With harmonic transition-state theory on r2SCAN+rVV10//rev-vdW-DF2, we obtain for Ru(OH)F4* → RuF4* + OH* on Ru(0001) (remark: the same calculation in rev-vdW-DF2 missed its lab check on barriers) a log10 of the forward rate constant in s⁻¹ (200 °C) of 9.0, a log10 of the forward rate constant in s⁻¹ (300 °C) of 9.7, a log10 of the forward rate constant in s⁻¹ (400 °C) of 10.3 and a log10 of the backward rate constant in s⁻¹ (300 °C, per site at unit coverages) of 6.9. With harmonic transition-state theory on optB88-vdW//rev-vdW-DF2, we obtain for the conversion of surface-bound Zn(C2H5)2F and MoF4 into surface-bound Mo(C2H5)F4 and Zn(C2H5)F on Mo(110) (remark: the same calculation in rev-vdW-DF2 missed its lab check on barriers; a bond is so stretched that an adsorbate may be little more than its pieces; the barrier may be far too high, as the path may not begin at the reactant's lowest pose; only an estimate, as no saddle converged) a log10 of the forward rate constant in s⁻¹ (200 °C, per site at unit coverages) of -0.7, a log10 of the forward rate constant in s⁻¹ (300 °C, per site at unit coverages) of 1.5 and a log10 of the forward rate constant in s⁻¹ (400 °C, per site at unit coverages) of 3.1.